Calculated properties

crystal & case & theory & remark & core-level C 1s binding energy (from the vacuum level of the adsorbate-free surface, calibrated to one measured line) [eV] \\
\hline
clean α-Al$_{2}$O$_{3}$(1$\bar{1}$02) & C atom (bonded to H and 2 C; one of 3 alike) of intact adsorbed pyridine, coverage 0.82 per nm² & r²SCAN ΔSCF on r²SCAN+rVV10 geometries & - & 291.16 \\
hydroxylated anatase TiO$_{2}$(001) at a terminal OH coverage of 4.7 nm⁻² & C atom (in C8H19O3Ti; bonded to 3 H and C; one of 6 alike) of the adsorbed product of the step O-Ti(OtBu)3* + H2O → O-Ti(OH)(OtBu)2* + tBuOH (earlier: Ti(OtBu)4 binds at O-H and loses OtBu as tBuOH), coverage 0.78 per nm² & PBEsol ΔSCF on r²SCAN+rVV10 geometries & its lab check passed, but had no case like this; the real surface's full reconstruction is left out; the product may have lower forms & 290.11 \\
HfO$_{2}$(001) (monoclinic, hydroxylated, bridging OH at 7.6 nm⁻²) & C atom (bonded to 3 H and N; one of 6 alike) of intact adsorbed HfCp(NMe2)3, coverage 0.95 per nm² & HSE06 ΔSCF on r²SCAN+rVV10 geometries & its lab check passed, but had no case like this; partly dissociated, with a bond stretched by over 18%; at best metastable, as a reacted form is lower & 290.22 \\
α-cristobalite SiO$_{2}$(101) surface with 4.9 single silanol groups per nm² & C atom (in C13H17O4Zr; bonded to H, 2 C and Zr; C-C 1.41 to 1.42 Å, C-Zr 2.52 Å; one of 4 alike) of the adsorbed product of the step O-Zr(MeCp)2(OMe)* + O3 → O-Zr(MeCp)(OMe)(MeCpO3)* (earlier: Zr(MeCp)2Me(OMe) binds at O-H and loses Me as CH4), coverage 0.61 per nm² & r²SCAN ΔSCF on r²SCAN+rVV10 geometries & its lab check passed, but had no case like this; the product may have lower forms & 290.56 \\